DFT results

[r2SCAN-D4//ωB97X-D3(BJ)] gas-phase reaction Hf(N(CH3)2)3Cp + C6H5OH → Hf(OC6H5)(N(CH3)2)3 + CpH, second reactant: a molecular model of a phenolic hydroxyl; surface modeled: an oxidised carbon mask, or a resist (remark: not checked against measurements): reaction enthalpy at 298 K = -3.0 kJ/mol
[CCSD(T)//PBE0-D3(BJ)] the gas-phase reaction Al(CH3CH(CH3)O)(C2H5)2 → Al(CH3CH(CH3)O)(C2H5) + C2H5 (remark: not checked against measurements): reaction enthalpy at 298 K = 319.6 kJ/mol
[r2SCAN+rVV10//PBE0-D3(BJ)] the gas-phase reaction WF4 → WF3 + F: reaction enthalpy at 298 K = 528.2 kJ/mol
[CCSD(T)//PBE0-D3(BJ)] gas-phase reaction GeH3(CF3) → GeH2 + CHF3 (remark: not checked against measurements): reaction enthalpy at 298 K = 113.8 kJ/mol
[PBE0-D3(BJ)] gas-phase reaction B(NiPr2)3 → BH(NiPr2)2 + iPrN=CMe2 (remark: not checked against measurements): reaction enthalpy at 298 K = 90.9 kJ/mol, reaction entropy at 298 K and 1 bar = 246 J/(mol K)
[CCSD(T)//ωB97X-D3(BJ)] gas-phase reaction Al(CH3CH(CH3)O)(CH3)2 + Si(O)(OSiH3)3 → Al(CH3CH(CH3)O)(CH2)(CH3) + Si(OH)(OSiH3)3, second reactant: a molecular model of a non-bridging oxygen, which is an Si-O radical; surface modeled: silica (remark: not checked against measurements; the pair has a much lower bound form, so the molecule may stay on the site instead): reaction enthalpy at 298 K = -103.7 kJ/mol
[PBE0-D3(BJ)//ωB97X-D3(BJ)] gas-phase reaction HfCpCl3 + cyclo[OSiH2OSiH2OSiH2OSiH2] → Hf(OSiH2OSiH2OSiH2OSiH2Cl)CpCl2, second reactant: a molecular model of a siloxane ring of four Si; surface modeled: silica (remark: not checked against measurements): reaction enthalpy at 298 K = -1.2 kJ/mol
[ωB97M-V//PBE0-D3(BJ) in PySCF] gas-phase reaction Mo(PF3)6 → Mo(PF3)5 + PF3 (remark: this method missed its lab check): reaction enthalpy at 298 K = 183.6 kJ/mol